NbGa2 in P6/mmm; r²SCAN; volume 16.0 Å³ per atom